crystal; space group; system; functional; remark; result; measured
Fe2AuPdNi4; P4/mmm; -; HSE03; -; "near-Fermi-level density of states (DOS, window half-width ≈ 0.2 eV) 0.295 states/eV per atom; spin polarisation of the electronic states near the Fermi level -43.13 %; highest spin moment of any atom 3.558 μ_B"; -
V2MoS8; Cmm2; at 1 GPa; rev-vdW-DF2; -; V/N 24.6 Å³ per atom; -
monoclinic potassium tetrachloroplumbate(II); #12; -1.6% biaxial strain parallel to (001); GGA-PBEsol; -; calculated minimum direct band gap 3.478 eV; -
orthorhombic KNaBi2Ti4O12; #38; -; HSE; -; "lattice parameter a 7.571 Å; b 7.566 Å; lattice parameter c 9.148 Å; theoretical density 5.473 g cm⁻³; mean distance to the closest neighbouring atom 1.950 Å"; -
monoclinic tin monoselenide; #11; -3% axial strain in the [100] direction; rVV10; -; "orientationally averaged effective hole mass (harmonic average) 0.088 mₑ; strain energy 1.822 meV per atom; σ (uniaxial, tension positive) -0.775 GPa"; unstrained SnSe (orthorhombic, Pnma): hole mass = 0.15 m_e (density-of-states)
thortveitite-type Sc2Ge2O7; C2/m; at 12 GPa; GGA-PBEsol; doubtful: two programs disagree under PBEsol; 193 nm refractive index 2.613; Sc2Ge2O7 (C2/m) at ambient pressure: refractive index = 1.847
monoclinic P3Se2S2; #12; -; SCAN+rVV10; -; near-Fermi-level density of states (DOS, window half-width ≈ 0.2 eV) 0.362 states/eV per atom; -
RbN3; R-3m; -; HSEsol; doubtful; orientationally averaged effective hole mass (harmonic average) 2.144 mₑ; -
orthorhombic Ag2GaSbSe4; #67; -; PET-MAD-S 1.6 (machine-learned potential); -; lowest optical phonon frequency at Γ (imaginary shown as negative) -104.9 cm⁻¹; -
Pb5GeO8; P-1; +2% biaxial strain in the (001) plane, other dimensions held; rev-vdW-DF2; -; calculated band gap Eg 2.02 eV; -
rhombohedral Fe4ZnGa3; #166; -; HSE; -; V/N 13.6 Å³ per atom; -
orthorhombic calcium bromide chloride; #65; -; PET-MAD-S 1.6 (machine-learned potential); -; V/N 31.0 Å³ per atom; -